DFT results

1. hexagonal LiVNBr in P$\bar{6}$m2, at 2 GPa: PBE+D3(BJ) dilatation ΔV/V -2.819 %
2. trigonal HfZrTaN$_3$ in P3m1, at 20 GPa: DFT-PBE dilatation ΔV/V -6.121 %
3. Pb3HfSn2O9 in P4/mmm, at 2.5 GPa: DFT-PBE dilatation ΔV/V -1.567 %
4. tetragonal Ba$_2$ZrTiO$_6$ in P4/mmm, at 2.5 GPa: DFT-PBE dilatation ΔV/V -1.563 %
5. tetragonal TiTaRu$_2$ in P4/mmm, at 4 GPa: DFT-PBEsol dilatation ΔV/V -1.524 %
6. tetragonal MgTiO$_3$ in P4mm, at 2.5 GPa: DFT (r2SCAN) dilatation ΔV/V -3.338 %
7. lonsdaleite (C), at 8 GPa: DFT-PBEsol dilatation ΔV/V -1.704 %
8. trigonal SnMoS$_4$ in P3m1, at 8 GPa: rev-vdW-DF2 dilatation ΔV/V -12.43 %